Calculated properties

the splitting of surface-bound SiIOCH(CH2N(CH3)2)(CH3) into surface-bound SiOCH(CH2N(CH3)2)(CH3) and one iodine adatom on the Ni-terminated (100) face of δ-phase Ni2Si (unit cell with b < a < c) was studied in r²SCAN+rVV10//rev-vdW-DF2 (remark: not checked against measurements), where its energy of reaction with all species adsorbed separately equals -0.68 eV.

Within RPBE on rescaled r²SCAN geometries (VASP), Al-site Be at the (111) ISF in Al in Fm-3m (vs. its position in the bulk host) (remark: not checked against measurements) is found to have a site energy at 1.2 Å from the fault center (hexagonal stacking) of 0.054 eV, a relative energy of the site with local cubic stacking at a distance of 3.5 Å from the middle of the fault of 0.022 eV and a relative energy of the site with local cubic stacking at a distance of 5.8 Å from the middle of the fault of -0.013 eV.

A surface Cu atom (bonded to 9 Cu, and to Cl of the adsorbate; 0.1 Å above the adsorbate-free surface's top heavy atom; one of 4 alike) beside reacted SiCl4 (split into Cl3Si (on Cu) and Cl (on Cu)) on bare Cu(111) (coverage 1.14 per nm²) was studied in RPBE ΔSCF on r²SCAN+rVV10 geometries (remark: its lab check passed, but had no case like this; other products may be lower), where its binding energy Eb of the copper 2p3/2 level with respect to the Fermi energy after calibration to one experimental line equals 932.55 eV and its copper 2p3/2 core-electron binding energy shift (ΔCEBE) from the same level in the substrate equals -0.26 eV.

the gas-phase dissociative ionization e⁻ + Zn(SMe) → Zn + SMe⁺ + 2 e⁻ was studied in ωB97M-V//ωB97X-D3(BJ) (remark: not checked against measurements), where its thermochemical threshold at 0 K equals 10.10 eV.